Computed values

With r2SCAN+rVV10, with faces that a learned potential relaxed and DFT didn't, we obtain for Sc2Sb (P4/nmm) a nanoparticle formation energy ΔE_f at a size of 5 nm, using slab models relaxed only with a machine-learned interatomic potential of -0.686 eV/atom. With r2SCAN, with faces that a learned potential relaxed and DFT didn't, we obtain for hexagonal Tb2Al3C3H2 (P6_3/mmc) a nanoparticle formation energy ΔE_f at a size of 5 nm, using slab models relaxed only with a machine-learned interatomic potential of -0.356 eV/atom.